Calculated properties

| crystal | functional | remark | d$_{min}$(C–Mo) in charge state -2 [Å] | Bader (QTAIM) charge of the C atom, q = -2 [e] |
|---|---|---|---|---|
| neighbouring Nb_Mo + C_S defect pair in a free-standing 2H-MoS$_{2}$ monolayer | HSE06 | such sites, shapes and spins missed their lab check | 2.02 | -1.00 |